According to transition-state theory on r²SCAN+rVV10, Cu/Cu(111), single adatom at a B-type step with alternating Cu and Sn edge atoms (remark: this method missed its lab check on barriers; the adatom is metastable, as it's lower once it enters or rearranges the surface; the added element's arrangement is assumed) has a Γ_edge per path for hops along the step foot at 25 °C of 2.2e+06 s⁻¹, a Γ_edge per path for hops along the step foot at 100 °C of 3.7e+07 s⁻¹, a Γ_edge per path for hops along the step foot at 250 °C of 9.2e+08 s⁻¹ and a Γ_edge per path for hops along the step foot at 400 °C of 5.5e+09 s⁻¹.